We ran TASK on r2SCAN geometries on B-doped GaN (P63mc, 2.78% of Ga sites substituted, 1.2×10²¹ cm⁻³) (neutral dopants in a periodic supercell, undoped r2SCAN lattice parameters, without SOC) (remark: not checked against measurements) and found that its conduction-band velocity normalised to the undoped value, after correction for supercell folding, at the energy to which one electron per dopant would fill the band is 0.97, its Bloch spectral weight of the unfolded CB where EF would lie if each dopant donated one electron is 95 %, its proportion of conduction-band wavefunction weight on B sites at EF assuming one electron per dopant is 0.9 % and its host CB weight on the substitution site before doping (at EF for one electron per dopant) is 1.0 %.
We ran TASK on r2SCAN geometries on MgZnO2 (Pmc21) with Ga on 12.5% of the Zn sites (2.6×10²¹ cm⁻³) (ordered alloy, periodic array of neutral dopants, at the undoped r2SCAN lattice, no spin-orbit coupling) (remark: the same calculation in HSE06 missed its lab check) and found that its ΔEBM (pristine host, rigid-band model, equal electron density) is 1.508 eV, its Drude effective mass of the dopant-free host with as many conduction electrons, modelled with rigid bands is 0.599 m0 and its unscreened plasmon energy of the undoped host at matched electron density in the rigid-band approximation (RBA) is 2.47 eV.